Simulation summary

chlorinated monoclinic HfO2(-111), with 9.2 Cl per nm², reaction Hf(tfac)2* + 2 Cl* → Hf vacancy + HfCl2(tfac)2(g) (tfac = trifluoroacetylacetonate) at a top Hf atom (originally bonded to 4 O and 3 Cl), 1.31 nm² cell by ωB97M-V//r2SCAN+rVV10 (remark: not checked against measurements; includes the strain of a crowded layer; may include a rearrangement of the surface) → desorption energy of the etching product 2.41 eV
cubic diamond (carbon), Ba on a lattice site (BaC) by DD-RSH-CAM (remark: not converged with the cell's size) → trap level Et − Ev (2−/−) 4.25 eV, trap depth Ec − Et (2−/−) 1.31 eV
methylated a-SiO2 representing SiOCH, with surface densities of 2.8 nm⁻² for Si-CH3 and 1.4 nm⁻² for OH, bis(ethylcyclopentadienyl)ruthenium adsorbed on a full inhibitor layer of (dimethylamino)trimethylsilane (bound by SiMe3(NMe2) + H* → SiC3H9* + C2H7N; 0.7 per nm²), 1.45 nm² supercell, gas pressure 10 Pa by transition-state theory on ωB97M-V//r2SCAN+rVV10 (remark: not checked against measurements; one patch of a glass that a learned potential made; the slab may have a lower form; with estimated vibrations) → log10 θeq of the intact molecule at 250 °C, neglecting reactions -7.3
Si–N bond scission by aqueous HF in the presence of H3O⁺ for the SiH(NH2)2–NHSiH3 cluster model of H-rich SiN_x or polysilazane, 3 extra explicit H2O, [preassociated etchant] = 1 M, associative mechanism by ωB97M-V/SMD//B3LYP-D4 (remark: this method missed its lab check; probably overstates the barrier, as another protonated group would leave first; ωB97M-V's Si-N barriers are far below those from measured etch rates) → free energy of activation ΔG_act (25 °C, max. rise from reactants or any prior minimum) 26.2 kJ mol⁻¹, log10 of the Eyring rate constant per bond (s⁻¹) at 25 °C and 1 M preassociated etchant 8.2
otherwise H-terminated Si(110), reaction GeCl2(g) → GeCl2* (addition to dangling bonds; the Ge atom bridges the two sites) at two bonded surface atoms (bare Si and bare Si), lateral cell area of 1.25 nm² by HSE06-D3(BJ)//r2SCAN+rVV10 with a CCSD(T) cluster correction (remark: not checked against measurements; one of the step's bonds has already formed) → ΔE_ads before reaction (negative if bound) -0.84 eV
tantalum carbide (TaC) (Fm-3m, #225), W diffusion by exchange with a vacancy, substituting for Ta, as a complex with a vacant Ta site by optB86b-vdW on r2SCAN geometries (remark: the same calculation in r2SCAN missed its lab check) → Ea for diffusion at constant cv 4.99 eV
polar orthorhombic HfO2 (space group Pca2_1) with 3.12% of the cations replaced by Sc and 1.56% of the anions replaced by F, unstressed, one Hf31ScO63F special quasi-random structure, single-domain, long axis labelled 1, positive 3 along the polarization relative to the fluorite parent phase by PBEsol (remark: not checked against measurements) → C44 90 GPa, C55 91 GPa, C66 131 GPa
clean Ru(0001), tricarbonyl(2,3-dimethylbutadiene)ruthenium adsorbed, slab cell with a surface area of 1.01 nm² by transition-state theory on r2SCAN+rVV10 → Arrhenius parameter Ea of molecular desorption at 250 °C 4.13 eV, log10(ν_des / s⁻¹) for desorption of the intact molecule at 250 °C 20.8, lg(k_des/s⁻¹), molecular desorption, T = 150 °C -28.4, lg(k_des/s⁻¹), molecular desorption, T = 250 °C -19.0, lg(k_des/s⁻¹), molecular desorption, T = 350 °C -12.6, lg(k_des/s⁻¹), molecular desorption, T = 450 °C -8.0
B19 WIr (Pmma), (111) top surface, current along [1-10], single crystal with fully diffuse surfaces by r2SCAN + a Boltzmann size-effect model (remark: not checked against measurements; its bulk resistivity comes from a calculation that missed its lab check) → electrical resistivity as a 5 nm thin film at 295 K 19.7 μΩ·cm, electrical resistivity as a 10 nm thin film at 295 K 15.7 μΩ·cm, electrical resistivity as a 20 nm thin film at 295 K 13.6 μΩ·cm
AlH3(NEtMe2) adsorbed on bare Cu(111), coverage 1.14 per nm², reacted: split into AlC4H13N (on Cu) and H (on Cu), 1 Al-H bond opened by vdW-DF2 (remark: the same calculation in r2SCAN+rVV10 missed its lab check; other products may be lower) → reactive adsorption energy relative to the gas-phase molecule (negative = exothermic) -0.54 eV
amorphous In-Ga-Zn-O (In:Ga:Zn = 1:1:2), H atom (of a hydroxyl; nearest O at 0.981 and 1.94 Å; its O has Zn at 1.95 Å (which has 4 O), Ga at 2.04 Å (5 O), In at 2.62 Å (4 O)) at interstitial H (charge -1; as a hydroxyl; nearest metals Zn at 2.4 Å, Ga at 2.6 Å, Ga at 2.7 Å, Zn at 3.0 Å and Ga at 3.0 Å) by LAK on r2SCAN geometries (remark: such values missed their lab check, which had only other elements; a learned potential made the glass; metals trap two of the electrons, and in HSE06 such forms are almost never as stable as charge +1) → C_Q (e²qQ/h) of ²H 0.246 MHz, asymmetry parameter η of the electric field gradient tensor 0.05
solid Ni(C14H23)2 (C14H23 has SMILES CC(C)c1cc(C(C)C)c(C(C)C)[cH-]1), molecular crystal, space group P-1, Z = 1 in the primitive cell by PBE0-D4//rev-vdW-DF2 (remark: the same calculation in rev-vdW-DF2 missed its lab check on differences between like compounds; melting and decomposition are ignored; this method overstates metal-organics' vapor pressures, on average over tenfold) → decimal logarithm of the saturated vapour pressure in Pa at 25 °C -2.1, decimal logarithm of the saturated vapour pressure in Pa at 175 °C 4.5, decimal logarithm of the saturated vapour pressure in Pa at 225 °C 5.8, decimal logarithm of the saturated vapour pressure in Pa at 275 °C 6.9, T_sub(P_vap = 1 Torr) 378 K
aqueous cleavage of the B-N bond of B(OH)2-NHBH2 (a cluster model of boron nitride) by water (helped by H3PO4), plus 3 explicit H2O, etchant conc. 1 M, proceeding associatively on a path other than the lowest found by r2SCAN-D4/SMD//B3LYP-D4 (remark: this method missed its lab check) → free energy of activation ΔG_act (25 °C, max. rise from reactants or any prior minimum) 73.4 kJ mol⁻¹
(110) surface of molybdenum with a 2×1 superstructure of oxygen in threefold hollows at half-monolayer coverage, C atom (bonded to 3 H and C; 3.8 Å above the adsorbate-free surface's top heavy atom) of intact adsorbed acetylacetone (enol), surface coverage 0.89 nm⁻² by r2SCAN ΔSCF on r2SCAN+rVV10 geometries (remark: not checked against measurements; at best metastable, as a reacted form is lower) → initial-state part of the C 1s shift (relative to C bonded to 3 H and C in gaseous Hacac, 1.49 Å from its heavy neighbour, after adding the adsorbate-free surface's work function) 1.24 eV
WCl4* on W(110) by detailed balance with unit sticking on optB88-vdW//rev-vdW-DF2 (remark: the same calculation in rev-vdW-DF2 missed its lab check on binding energies) → log10 of the rate constant for desorption in s⁻¹ at 200 °C -36.9, log10 of the rate constant for desorption in s⁻¹ at 300 °C -27.3, log10 of the rate constant for desorption in s⁻¹ at 400 °C -20.5
AlN(10-10), with one OH on each top Al and one H on each top N by r2SCAN ΔSCF on r2SCAN+rVV10 geometries (remark: its lab check passed, but had no case like this; the surface is metastable, as it has a lower form; its calibration, in a metal, may not carry over) → Al 2p3/2 core-electron binding energy (CEBE) in the slab interior at ~6 Å depth, referred to vacuum and anchored to one measured line 78.35 eV